hybrid DFT (HSE06) run on tetragonal PW [No. 109] (remark: doubtful: it includes the strain energy of another functional's geometry) finished: formation energy = -0.40 eV atom⁻¹
MS-PBEl run on tetragonal AlIn2Se4 [No. 121] finished: average DOS within approximately ±0.4 eV of the Fermi level = 0.303 states/eV per atom
DFT (r2SCAN) run on rhombohedral Mg4PdPt2Zn [No. 166] finished: average DOS within approximately ±0.2 eV of the Fermi level = 0.323 states/eV per atom, Voigt–Reuss–Hill shear modulus = 33.92 GPa, Hill Young's modulus E_H = 91.91 GPa, c11 = 180.8 GPa, c12 = 78.69 GPa, c13 = 56.48 GPa
DFT (r2SCAN) run on cubic F3GaNb [No. 221] finished: formation energy = -1.77 eV atom⁻¹
DFT (r2SCAN) run on monoclinic Ag3Mo5 [No. 12] finished: a = 9.830 Å, b-axis lattice constant = 4.484 Å, lattice constant c = 6.378 Å, ρ = 10.28 g/cm³, average nearest-neighbour interatomic distance = 2.601 Å, lattice parameter β (conventional cell) = 112.6 °
TASK run on monoclinic AlPRb [No. 12], ε = +1.6% along [010], all other strain components zero finished: computed min. direct gap = 1.836 eV
HSE12s run on orthorhombic N3OTi4 [No. 65], lattice fixed to that of Ti4C3O finished: computed band-gap energy = 0.00 eV
DFT-LDA run on orthorhombic BrOSc [No. 59] (remark: doubtful) finished: conduction-band effective mass = 1.44 m_0
hybrid DFT (HSE06) run on rhombohedral Ge11Si2Sn [No. 160] finished: computed min. direct gap = 0.430 eV
DFT (r2SCAN) run on tetragonal LiLuO2 [No. 141] finished: V/N = 11.9 Å^3/atom
v2-sregTM run on trigonal C6Nb2Si3W [No. 156], +2% uniaxial deformation along [1-100] finished: average DOS within approximately ±0.4 eV of the Fermi level = 0.276 states/eV per atom
r2SCAN+D3(BJ) run on triclinic C4H4GaI3N2 [No. 2], (001) biaxial strain, ε = -1.6% finished: computed min. direct gap = 2.502 eV
HSE06+BSE run on tetragonal ordered Ga0.2Al0.8N [No. 87] finished: n_BSE(589 nm) = 2.411
DFT (PBEsol) run on CrAl4 [I4/m], spins alternating (001) planes finished: average DOS within approximately ±0.4 eV of the Fermi level = 0.535 states/eV per atom, maximum atom-resolved spin moment = 0.760 μ_B, E − E(FM start) = 1.10 meV per Cr atom
SG4 run on cubic O4Pt3 [No. 223], -1% uniaxial deformation along [001] (remark: doubtful) finished: average DOS within approximately ±0.4 eV of the Fermi level = 0.656 states/eV per atom
PBEsol+DMFT run on orthorhombic RuW2 [No. 63] finished: computed band-gap energy = 0.00 eV